{"formula": "RbGd2CuSe4", "sg": "Cmcm", "xc": "r2SCAN", "ΔE_f [eV per atom]": -1.74}
{"formula": "VO2", "sg": "P63/m", "xc": "r²SCAN+U", "ΔE_f [eV per atom]": -2.41, "measured": "VO2 (P21/c): formation enthalpy = -715.5 kJ/mol (298 K)"}
{"formula": "LiPt2Zn", "sg": "I4/mmm", "xc": "r2SCAN", "ΔE_f [eV per atom]": -0.63}
{"formula": "CaAl2O4", "sg": "P2/m", "xc": "r2SCAN", "ΔE_f [eV per atom]": -3.23, "measured": "CaAl2O4 (P21/c): formation enthalpy = -556.18 kcal/mol (298 K)"}
{"formula": "K6Mn9Te4O24", "sg": "P-1", "xc": "r²SCAN+U", "ΔE_f [eV per atom]": -1.77}
{"formula": "P2O2F4", "sg": "P-1", "xc": "r²SCAN+D4", "ΔE_f [eV per atom]": -2.43}
{"formula": "Li4PdN2", "sg": "Immm", "xc": "r2SCAN", "ΔE_f [eV per atom]": -0.27}
{"formula": "1T-Nb2CS2", "xc": "r²SCAN+rVV10", "ΔE_f [eV per atom]": -1.00}
{"formula": "NaFeIO6", "sg": "P312", "xc": "r2SCAN", "ΔE_f [eV per atom]": -0.99}
{"formula": "K4BeP2", "sg": "C2/m", "xc": "r²SCAN+rVV10", "ΔE_f [eV per atom]": -0.46}
{"formula": "PuO2(OH)2·4H2O", "sg": "P1", "xc": "r²SCAN+rVV10", "ΔE_f [eV per atom]": -1.39}
{"formula": "MgAgAu", "sg": "P-3m1", "xc": "r2SCAN", "ΔE_f [eV per atom]": -0.37}
{"formula": "LuZrNS", "sg": "R3m", "xc": "PBE", "ΔE_f [eV per atom]": -1.72}
{"formula": "triclinic Mg2B2O5", "xc": "PBE0", "ΔE_f [eV per atom]": -2.74}
{"formula": "LaPtGeH", "sg": "I41md", "xc": "PBE", "ΔE_f [eV per atom]": -0.82}
{"formula": "Mg2MoO4", "sg": "Cmmm", "xc": "r²SCAN+U", "ΔE_f [eV per atom]": -2.48}